According to HSE06, Cs2H2SeS [Pm, #6] (remark: doubtful: it includes the strain energy of another functional's geometry) has a mixing enthalpy with respect to P21/m CsHS and P21/m CsHSe of 2.609 meV atom⁻¹.